layered hexagonal (held flat) AlN with Be on 16.7% of the cation sites and Ti on 16.7% of the cation sites (stress-free, one quasi-random Al32Be8Ti8N48 cell) was studied in DFT-LDA (remark: not checked against measurements), where its energy difference from the wurtzite phase, E − E_wurtzite equals 98.8 meV per formula unit.
layered hexagonal (held flat) AlN with Mg on 12.5% of the cation sites and Hf on 12.5% of the cation sites, with the dopants filling whole columns along c (stress-free, Al36Mg6Hf6N48 cell) was studied in r2SCAN+rVV10 (remark: not checked against measurements), where its energy difference from the wurtzite phase, E − E_wurtzite equals 143.9 meV per formula unit.
Ca+Ge co-substituted rocksalt AlN (cation-site fractions: 4.17% Ca, 4.17% Ge) (0 GPa, Al44Ca2Ge2N48 quasirandom supercell, single configuration) was studied in DFT (r2SCAN) (remark: the same calculation in r2SCAN+rVV10 missed its lab check), where its energy difference from the wurtzite phase, E − E_wurtzite equals 394.0 meV per formula unit.
zinc-blende-type ZnO alloyed with Mn at a cation fraction of 8.33% (0 GPa, Zn44Mn4O48 quasirandom supercell, single configuration) was studied in HSE06 on r2SCAN+rVV10 geometries (remark: not checked against measurements; a structure has almost no gap, so the k-mesh may be too coarse), where its energy difference from the wurtzite phase, E − E_wurtzite equals 23.0 meV per formula unit.